Computed values

Calculations on Sc2HfN3 in Immm with HSE06 yield a softest optical mode frequency at q = 0 (negative if unstable) of 187.6 cm^-1.
Calculations on LaBiO2Te in I4mm with SCAN+rVV10 yield a formation enthalpy of -2.10 eV/atom.
With DD-RSH-CAM, we obtain for In3AlS6 in Cm (at 2 GPa) a calculated Eg^dir of 2.266 eV.
Calculations on LiCd2GaS4 in #121 with HSE06 yield a calculated VBM–CBM gap of 3.06 eV.
With HSE06, we obtain for Ti3TaNi2 in #42 a calculated VBM–CBM gap of 0.00 eV.
With LDA, we obtain for Sn8PbSi in #82 a cell volume per atom of 31.7 Å3/atom.
With PBEsol, we obtain for Sr2IrRuFe2Pb4 in C222 a D(E) averaged from about 0.2 eV below to about 0.2 eV above EF of 0.921 states/eV per atom, a spin polarization near EF of -45.22 % and a max. atomic spin moment ms of 2.527 μ_B.
With N12-SX, we obtain for NbMoSeTe3 in #156 (-1.5% (0001) biaxial strain) a calculated VBM–CBM gap of 0.00 eV.
With r2SCAN+rVV10, we obtain for YPSe4 in #2 (remark: doubtful) a harmonic mean of the directional hole effective masses of 1.158 m₀.
Calculations on CaZn2Se3 in #156 with r2SCAN yield a formation enthalpy of -1.15 eV/atom.
With PBEsol, we obtain for Zr4C2SSe in #187 a B0 of 174 GPa.
With HSE06, we obtain for AuYO2 in #194 a calculated VBM–CBM gap of 1.04 eV.
With r2SCAN+D3(BJ), we obtain for Li2CaI4 in #65 a softest optical mode frequency at q = 0 (negative if unstable) of 39.85 cm^-1, a mean electronic dielectric constant ε∞ of 3.745 and an isotropically averaged refractive index n(λ → ∞) of 1.935.
With HSE06, we obtain for SrGa3Al in #107 (remark: doubtful: it includes the strain energy of another functional's geometry) a formation enthalpy of -0.40 eV/atom.
With r2SCAN, we obtain for GeSi3C4 in #115 a cell volume per atom of 10.7 Å3/atom.
With HSE06, we obtain for LuTiNO2 in #24 a cell volume per atom of 11.2 Å3/atom.